Computed values

compound & symmetry & functional & remark & result & experiment \\
\hline
MoSe2O7 & P1 & r2SCAN+rVV10 & - & energy above competing phases 48 meV/atom & - \\
3R-NbS$_2$ & - & r²SCAN & the magnetic order is undecided & magnetic moment 0.28 μB/atom & - \\
NaGaAs & P$\bar{6}$m2, No. 187 & the learned potential PET-MAD, at its own relaxed structure and not DFT's & - & volume, as a learned potential alone relaxes it 21.91 Å³ per atom; formation energy, as a learned potential alone relaxes it -0.425 eV per atom; energy above rivals, as a learned potential alone relaxes it 61 meV per atom & - \\
Dy$_2$Sc$_3$S$_6$ & C2/m, No. 12 & the free ion's multiplets & - & free f ion's effective moment at 300 K 10.6 μB & - \\
NaCaP & Pnma, No. 62 & PBEsol & - & density 2.33 g/cm³ & - \\
NaRuO$_4$ & I4$_1$/a, No. 88 & r2SCAN+rVV10 & - & density 4.00 g/cm³; cohesive energy 4.39 eV/atom & - \\
Na$_2$TiWO$_6$ & R3, No. 146 & HSE06 & - & electronic permittivity 4.59; lowest optical vibration at Γ 75 cm⁻¹; highest vibration at Γ, with the longitudinal shift 972 cm⁻¹ & - \\
BaSrTi2O6 & Cm & HSE06 & - & theoretical band gap 3.71 eV & Ba0.5Sr0.5TiO3 (alloy, Pm-3m): optical gap 3.2 eV (film, spin-coated at 8000 rpm on Si(100), annealed 850 C, reflectance Tauc plot) \\